First-principles data

compound & symmetry & case & method & remark & result \\
\hline
HfZrO4 & Pc & Ti on Hf's site next to interstitial H, polar orthorhombic phase, Hf and Zr in alternate (001) planes, charge -2, spin 1/2, about C1 symmetry, nucleus: Ti with 7 O at 2.05 to 2.51 Å, part of the defect and with the most spin & r2SCAN on HSE06 geometries & transition-metal guests' couplings missed their lab check; the orbital term is left out, and may be large; in a test radical the isotropic part was over 25% off the all-electron value & axial ⁴⁷Ti hyperfine coupling b (A∥ = a + 2b) 16.1 MHz \\
polar orthorhombic Hf$_{0.5}$Zr$_{0.5}$O$_2$ (space group Pca2_1) with 3.12% of the cations replaced by Al and 1.56% of the anions replaced by H & - & stress-free, one quasi-random Zr16Hf15AlO63H cell & r2SCAN+rVV10 & not checked against measurements & lattice constant a 5.249 Å; lattice constant b 5.025 Å; lattice constant c 5.045 Å \\
the aqueous cleavage of the Ge-Si bond of GeH2(OH)-SiH3 (a cluster model of SiGe) by HF2⁻ with NH4⁺ & - & 3 further explicit waters, etchant at 1 mol/L, its parts already together, an alternative to the lowest path found, associative path & PBE0-D3(BJ)/SMD//B3LYP-D4 & this method missed its lab check; rough, as a constrained structure stands in for a saddle; ωB97M-V's barriers for Ge and SiGe are far above those from measured etch rates & Gibbs energy barrier at 25 °C (largest rise from the reactants or any minimum reached first) 147.0 kJ/mol \\
rock-salt Al$_{0.75}$Sc$_{0.25}$N co-doped with 8.33 at.% Mg and 8.33 at.% Si (cation basis) & - & stress-free, one quasi-random Al28Sc12Si4Mg4N48 cell & DFT (LDA) & the same calculation in HSE06 missed its lab check & computed band gap (counting any defect levels) 1.58 eV \\
the second transition state in the aqueous oxidation of the Si-Si bond of Si(AsH2)(SiH3)(OH)-SiH3 (a cluster model of silicon with arsenic) by H2O2 & - & 3 further explicit waters, etchant at 1 mol/L, multistep oxidation; at this point: H transfer & ωB97M-V/SMD//B3LYP-D4 & - & Si-Si Wiberg bond order (bond to the leaving group) 0.91; intrinsic atomic orbital charge on the central Si 0.79 e; intrinsic atomic orbital charge on the leaving Si 0.34 e \\
α-AlF$_3$ (11$\bar{2}$0) surface & - & reaction Al(py)2* + 3 F* → Al vacancy + AlF3(py)2(g) (py = pyridine) at a top Al atom (originally bonded to 5 F), 1.39 nm² cell & ωB97M-V//r2SCAN+rVV10 & not checked against measurements; a state may be metastable & desorption energy of the etch product 4.92 eV \\
aqueous [Ce(C6H5O3)(H2O)6]²⁺ & - & dodecahedral, doublet, ligand bound by 1 carbonyl O and 1 phenolic O; ligand, in any protonation state: maltolate & B3LYP-D4/C-PCM with 12 explicit outer waters & - & mean bond length from Ce to the ligand's phenolic O 2.414 Å; mean bond length from Ce to the ligand's carbonyl O 2.555 Å; mean bond length from Ce to water 2.590 Å; number of hydrogen bonds donated to the outer waters 12; number of hydrogen bonds accepted from the outer waters 5 \\
Al(C$_2$H$_5$)$_3$ on the Al/Rh-terminated (110) surface of RhAl at an initial PF$_3$ coverage of 3.0 nm⁻² & - & 1.01 nm² cell & rev-vdW-DF2 & a bond is so stretched that an adsorbate may be little more than its pieces; the layer rearranges into a higher form than its reference, and a lower one may exist; an adsorbed state may be short-lived; it may split as it lands & shortest bond from adsorbate Al to surface Rh 2.52 Å; shortest bond from adsorbate Al to surface Al 3.08 Å; shortest bond from adsorbate C to surface Rh 2.19 Å; longest C-C bond length within the adsorbate 1.54 Å; longest Al-C bond length within the adsorbate 2.00 Å \\
amorphous ZrO$_2$ on an amorphous Al$_2$O$_3$ substrate & - & O vacancy (charge 0; 0.5 Å into the amorphous Al2O3 from the interface; nearest its centre are Al at 1.6 Å, Zr at 1.8 Å and O at 2.2 Å) in a stack & PBEsol on HSE06 geometries & atoms' shifts narrowly missed their lab check; one small model of the interface & initial-state Al 2p binding-energy shift caused by the defect (one atom 1.6 Å from the defect's centre) -0.46 eV; initial-state Zr 3d binding-energy shift caused by the defect (one atom 1.8 Å from the defect's centre) -0.27 eV; initial-state O 1s binding-energy shift caused by the defect (one atom 2.2 Å from the defect's centre) 0.21 eV; initial-state Al 2p binding-energy shift caused by the defect (one atom 2.4 Å from the defect's centre) -0.34 eV; initial-state O 1s binding-energy shift caused by the defect (one atom 2.6 Å from the defect's centre) 0.21 eV; initial-state O 1s binding-energy shift caused by the defect (one atom 2.7 Å from the defect's centre) -0.01 eV \\
surface reaction cyclo[CH$_2$CH$_2$CH$_2$CH$_2$CH$_2$CH$_2$]* → cyclo[CH$_2$CH$_2$CH$_2$CH$_2$CH$_2$CH]* + H* over the Si-terminated (021) facet of C49-phase TiSi$_2$ (axes a < c < b) & - & - & r2SCAN+rVV10//rev-vdW-DF2 & the same calculation in rev-vdW-DF2 missed its lab check & activation barrier from the adsorbed reactant 1.38 eV; energy of the transition state relative to the gas-phase reactant 0.99 eV \\
β-gallia & No. 12 & fluorine–lithium complex (FO–LiGa), charge 0, spin 1/2, on the Ga site with 4 O at a mean 1.84 Å and the O site with 3 Ga at a mean 1.91 Å, about C1 symmetry, nucleus: Ga with 4 O at 1.82 to 1.89 Å, 1.89 Å from the atom with the most spin & r2SCAN on HSE06 geometries & - & net spin on the atom (in its Voronoi cell) -0.007 electrons \\
one Mn atom dissolved in the fluorosilicate dielectric (SiOF) with 7% F & - & charge +2, Fermi level at mid-gap, mean over cells' lowest sites & HSE06 on r2SCAN geometries & not checked against measurements; the glass is a bond-switching model & solution energy (against a free Mn atom) -1.34 eV \\
InP (indium(III) phosphide) & No. 216 & undissociated screw dislocation, Burgers vector 1/2⟨110⟩, line along ⟨110⟩, core structure: glide set, reconstructed with a double period, dipole array with cores 20 Å apart & DFT (r2SCAN) & not checked against measurements & smallest bond angle (at the core) 90 degrees; largest bond angle (at the core) 128 degrees; lowest change in an atom's Voronoi volume from the bulk (at the core) -4.2 %; highest change in an atom's Voronoi volume from the bulk (at the core) 11.0 % \\
zircon-type hafnium orthosilicate & - & titanium–vacancy complex (TiHf–VO), charge -2, spin 1, about Cs symmetry, nucleus: O with 1 Si at 1.58 Å and 1 Hf at 1.99 Å, 2.89 Å from the atom with the most spin & hybrid DFT (HSE06) & - & principal ¹⁷O hyperfine value (smallest in size) -3.22 MHz; principal ¹⁷O hyperfine value (middle in size) -3.30 MHz; principal ¹⁷O hyperfine value (largest in size) -5.84 MHz; core-polarization part of the isotropic ¹⁷O hyperfine coupling 0.39 MHz \\
adsorbate-free Rh(111) & - & C atom (in C6H14NSi; bonded to 3 H and C; one of 4 alike) of reacted SiH3(NiPr2) (split into C6H14NSi (on Rh) and 3 × H (on Rh)), coverage 1.01 per nm² & RPBE ΔSCF on r2SCAN+rVV10 geometries & not checked against measurements; other products may be lower; the hole is probably overscreened in this small cell; a charge-transfer final state, so the main line may lie higher & core-level C 1s binding-energy shift (relative to C bonded to 3 H and C in gaseous SiH3(NiPr2), after adding the adsorbate-free surface's work function) -0.62 eV \\
zincblende carborundum & - & silicon on the carbon site (SiC), net spin 1 μB at charge +1 and 0 μB at charge 0 & DFT (r2SCAN) & such energies were too low in their lab check & vertical emission energy if radiative (electron capture at charge +1) 1.37 eV; vertical photoionization energy (hole release from charge +1) 0.35 eV \\
elementary step MoF5(ads) + SiI3(ads) → MoF4(ads) + SiFI3(ads) on Si-terminated hexagonal MoSi2(10-11) & - & - & harmonic transition-state theory on optB88-vdW//rev-vdW-DF2 & the same calculation in rev-vdW-DF2 missed its lab check on barriers; the surface itself rearranges; an adsorbate has partly split; the path's real top is probably higher; only an estimate, as no saddle converged & log10 of the forward rate constant in s⁻¹ (200 °C, per site at unit coverages) -2.9; log10 of the forward rate constant in s⁻¹ (300 °C, per site at unit coverages) 0.1; log10 of the forward rate constant in s⁻¹ (400 °C, per site at unit coverages) 2.2 \\
Si(100)-(2×1), with one H on each dimer atom & - & C atom (in C5HCuF6O2; bonded to H and 2 C) of the adsorbed product of the step Si-H* + Cu(hfac)2 → Si-Cu(hfac)* + Hhfac, coverage 0.85 per nm² & HSE06 ΔSCF on r2SCAN+rVV10 geometries & not checked against measurements; the product may have lower forms & core-level C 1s binding-energy shift (relative to C bonded to 4 H in gaseous CH4) -1.66 eV \\
wurtzite GaN & P63mc & Ge on Ga's site next to a vacancy of N, charge +1, spin 1/2, about C3v symmetry, nucleus: Ge with 3 N at 1.92 Å, part of the defect and with the most spin & hybrid DFT (HSE06) & the isotropic part lacks core polarization & isotropic ⁷³Ge hyperfine coupling a -429 MHz; axial ⁷³Ge hyperfine coupling b (A∥ = a + 2b) -13.7 MHz \\
Nb$_2$N (niobium subnitride) & No. 162 & vacancy-mediated vanadium diffusion, on Nb's site, paired with a vacancy of Nb & RPBE on r2SCAN geometries & not checked against measurements; activation energies built on it missed their lab check & migration barrier (within the (001) plane) 2.88 eV; upper bound on the migration barrier (in all three dimensions) 3.33 eV; top of the highest hop in which the guest moves (above the lowest guest-vacancy pair) 2.67 eV \\
amorphous In-Ga oxide (In:Ga = 1:2) & - & O atom (neighbours Ga at 1.85 Å (which has 4 O), In at 2.10 Å (5 O), In at 2.16 Å (5 O)), defect-free, quenched sample 5, 1 eV broadening, energy scale calibrated to ZnO's measured peak & LAK with a full core hole on r2SCAN geometries & such values missed their lab check; a learned potential made the glass & onset of the O K-edge absorption (where the cross-section reaches 0.25 Mb) 531.97 eV; centroid of the O K-edge absorption (over 528 to 548 eV) 538.36 eV; peak energy of the O K-edge absorption (1st of 3 peaks) 533.6 eV; peak energy of the O K-edge absorption (2nd of 3 peaks) 535.9 eV; peak energy of the O K-edge absorption (3rd of 3 peaks) 546.2 eV \\
W impurity in a Σ3 [1$\bar{1}$0](112) symmetric tilt boundary of FCC Ir & - & substituting for Ir, 2.76 solute atoms per nm² & PBEsol+SOC + Landauer transport & the same calculation in r2SCAN missed its lab check on pure metals' clean boundaries; the solute hardly binds there; the solute's site lies off the boundary plane; may not be converged & specific resistance added to the clean boundary's 0.091 fΩ m²; specific resistance 0.692 fΩ m²; mean electron reflection probability 56.8 %; Landauer conductance per area 0.8205 ×10¹⁵ S/m² \\
AlH(Me-amd) adsorbed on Al/Ru-terminated RuAl(110) & - & Me-amd: N,N'-dimethylacetamidinate & rev-vdW-DF2 & this method missed its lab check & formation energy (against Al(s), CH4(g), NH3(g) and H2(g)) 0.89 eV \\
cleavage of the Ga–As bond by HF in water for the Ga(OH)$_2$(H$_2$O)-AsH$_2$ cluster model of GaAs & - & 3 further explicit waters, etchant at 1 mol/L, a path on which the metal first binds the new group & PBE0-D3(BJ)/SMD//B3LYP-D4 & this method missed its lab check; includes the metal's uptake of water; the metal may hold too few waters & Gibbs energy of the second intermediate relative to the separated reactants (with the bond whole and a new group other than water on the metal, 25 °C) 2.4 kJ/mol \\